DFT results

Compound  Case  Theory  Gd effective coordination number  Mean Gd bond length [Å]  Hf effective coordination number  Mean Hf bond length [Å]  Zr effective coordination number  Mean Zr bond length [Å]
tetragonal P42/nmc Hf$_{0.5}$Zr$_{0.5}$O$_2$ co-doped with Gd on 12.5% of cation sites and F on 6.25% of anion sites  stress-free, one quasi-random Hf14Zr14Gd4O60F4 cell  r2SCAN+rVV10  7.6  2.340  6.6  2.135  6.9  2.160